Computed values

With r2SCAN, we obtain for a dilute Fe solute in Sc2C in P-3m1 a heat of solution of Fe on Sc's site of 1.58 eV, a heat of solution of Fe on Sc's site at saturation of 1.70 eV, a change of volume by one atom of Fe on Sc's site of -8.0 Å³ and a binding energy of Fe on Sc's site with a vacancy of 0.23 eV.